Pb5Ge3O11 (No. 143) by PBE0 => formation energy from the elements -1.4 eV per atom
rutile-type MnF2 by GGA-PBE => highest Γ-point phonon frequency including LO-TO splitting 450 cm^-1
scheelite ZrGeO4 by LAK => formation energy from the elements -2.8 eV per atom
zinc sulfide ZnS2 (No. 205) by r²SCAN => volume per atom 18 Å³/atom